First-principles data

* Pr4Mn3GeO12 in #2: r²SCAN+U crystallographic density D_x 6.79 g cm⁻³, energy above the lowest-energy combination of other phases -2 meV atom⁻¹
* V4Ir4Be2Ge3 in R3m, no spin: r2SCAN crystallographic density D_x 10.50 g cm⁻³, energy of cohesion 5.60 eV/atom
* KScO2 in R-3m: r2SCAN crystallographic density D_x 3.53 g cm⁻³, energy above the lowest-energy combination of other phases -108 meV atom⁻¹, energy of cohesion 5.66 eV/atom; vs measured: density 3.46 g/cm³ (α-NaFeO2 type, powder)
* Cs2Mn3F12 in #8: r²SCAN+U crystallographic density D_x 3.38 g cm⁻³, energy above the lowest-energy combination of other phases 33 meV atom⁻¹
* ordered K0.5Na0.5BS2 in #5: r²SCAN+rVV10 crystallographic density D_x 2.17 g cm⁻³, energy above the lowest-energy combination of other phases 82 meV atom⁻¹, energy of cohesion 4.25 eV/atom
* AgVF8 in #2: r²SCAN+U crystallographic density D_x 3.96 g cm⁻³, energy above the lowest-energy combination of other phases 70 meV atom⁻¹
* ordered MgSe0.2S0.8 in #166: r²SCAN+rVV10 crystallographic density D_x 3.03 g cm⁻³, energy above the lowest-energy combination of other phases 8 meV atom⁻¹, energy of cohesion 4.05 eV/atom
* K2H2F3(HF2) in #5: r2SCAN crystallographic density D_x 2.32 g cm⁻³, energy above the lowest-energy combination of other phases 17 meV atom⁻¹, energy of cohesion 3.59 eV/atom
* CsSn2I5 in Cmmm: r²SCAN+rVV10 crystallographic density D_x 4.72 g cm⁻³, energy above the lowest-energy combination of other phases 42 meV atom⁻¹, energy of cohesion 2.69 eV/atom
* Co2Ni2Be3P in #115: r2SCAN crystallographic density D_x 6.70 g cm⁻³, energy above the lowest-energy combination of other phases 49 meV atom⁻¹, energy of cohesion 4.59 eV/atom, total DOS at the Fermi energy 0.29 per eV per atom
* ZrBeC in P63/mmc: r2SCAN crystallographic density D_x 5.98 g cm⁻³, energy of cohesion 6.35 eV/atom, total DOS at the Fermi energy 0.111 per eV per atom
* BiBeO2Cl in #20: r²SCAN+rVV10 crystallographic density D_x 6.81 g cm⁻³, energy above the lowest-energy combination of other phases 207 meV atom⁻¹, energy of cohesion 4.59 eV/atom